We ran r2SCAN + SOC on WRh3 [P63/mmc] (remark: not checked against measurements) and found that its aa component of the squared intraband plasma frequency, (ħω_p,aa)² is 18.0 eV² and its c-axis Drude plasma energy squared is 21.9 eV².
We ran transition-state theory on HSE06-D3(BJ)//r2SCAN+rVV10 on tricarbonyl(trimethylenemethane)ruthenium adsorbed on a full inhibitor layer of butylphosphonic acid (bound by BuPO3H2 + OH* → PC4H10O3* + H2O; 3.3 per nm²) on a-HfO2 slab with 6.7 surface OH per nm² (1.19 nm² surface unit cell, gas-phase pressure of 10 Pa) (remark: not checked against measurements; one patch of a glass that a learned potential made; with estimated vibrations) and found that its common logarithm of the fraction of sites occupied by the intact molecule at equilibrium at 250 °C, disregarding reactions is -8.6.
We ran ωB97X-D3(BJ) on gaseous S(OH) (name: hydroxosulfur) and found that its S partial atomic charge (Hirshfeld) is -0.01 e, its OH group charge (Hirshfeld) is 0.01 e, its Hirshfeld ρ_s(S) is 0.81 and its Hirshfeld spin population of the OH ligand is 0.19.
When the band of the Ge-H stretch of GeH bonded to Ge and two Si (one mode per cell) at the reacting site before the step Si-H* + Hf(NMe2)4 → Si-Hf(NMe2)3* + HNMe2 on H:Si0.5Ge0.5(100)-2×1 with both atoms of every dimer singly H-terminated (supercell cross-section 1.2 nm²) is calculated with rev-vdW-DF2 (remark: one random arrangement of the alloy), the average length of the stretching bonds is 1.554 Å.
When SiClF3(ads) on CoSi(100) with Co/Si termination is calculated with detailed balance with unit sticking on rev-vdW-DF2 (remark: this method missed its lab check on binding energies), the log10 of the desorption rate constant in s⁻¹ at 200 °C is 12.1, the log10 of the desorption rate constant in s⁻¹ at 300 °C is 12.7 and the log10 of the desorption rate constant in s⁻¹ at 400 °C is 13.1.
When three-coordinate N bonded to three Ge atoms in place of a dangling-bond Ge near the Al2O3/Ge(001) boundary (0.5 Å deep in Ge, interface 2, bottom Ge(001)/Al2O3 interface) is calculated with TASK (remark: one site in one model; shallow levels aren't counted), the stable charge state at the Ge VBM is 0.00 e and the stable charge state with the Fermi level at the conduction band minimum of Ge is -1 e.
We ran HSE06 on palladium bismuth sulfide (Pd3Bi2S2) [#12] (DFT structure at the r2SCAN level, a axis longest and c shortest) and found that its ⟨v_F⟩ is 7.78 ×10⁵ m/s.
When rock-salt HfC [Fm-3m] (r2SCAN structure) is calculated with r2SCAN + SOC + Boltzmann transport with a constant mean free path (remark: not checked against measurements), the transverse orbital magnetoresistance Δρ/ρ at Bλ = 100 T nm (averaged over three axes) is 1.4 %, the transverse orbital magnetoresistance Δρ/ρ at Bλ = 1000 T nm (averaged over three axes) is 63 %, the three-axis-averaged longitudinal orbital magnetoresistance at Bλ = 100 T·nm is 0.12 % and the three-axis-averaged longitudinal orbital magnetoresistance at Bλ = 1000 T·nm is 2.4 %.